DFT results

r²SCAN+rVV10 with HSE06 band edges gives orthorhombic cadmium diphosphide (100) covered by cubic aluminum arsenide (110) a valence band offset E_v(AlAs) − E_v(CdP2) of -0.26 eV and a conduction band offset E_c(AlAs) − E_c(CdP2) of -0.40 eV.